Calculated properties

paratellurite (tellurium dioxide), point defect Cr_{Te} by DD-RSH-CAM (remark: less sure for a partly filled d or f shell; a charge may not be stable; the host's gap may be too wide; this method missed its lab check) => transition level above valence band (+2/+1) 0.25 eV
N-for-O substitution in amorphous Ga-Zn oxide with 1 Ga to every 2 Zn, 3-fold O site, pre-defect distances 1.86/1.88 Å to Ga and 1.96 Å to Zn by r²SCAN (remark: a learned potential made the glass; not checked against measurements, and a related check on crystals missed; one site in one model) => transition level above valence band (+1/-1) 0.41 eV
CuAu-I ordered InGaAs2 (space group P-4m2), Sb on Ga's site, an ordered alloy, in its lowest form at each charge by r²SCAN (remark: not checked against measurements) => transition level above valence band (+2/+1) 0.24 eV, pressure coefficient of the transition level's height above the valence band (+2/+1) 8 meV/GPa, pressure coefficient of the transition level's depth below the conduction band (+2/+1) 88 meV/GPa
aluminum nitride (AlN), V_{Al}-Si_{Al} pair, spin state with total moment 3 μB for defect charge +1 and 2 μB for defect charge 0 by HISS (remark: the spin is unsure; this method missed its lab check) => transition level above valence band (+1/0) 1.86 eV, transition level below conduction band (+1/0) 4.75 eV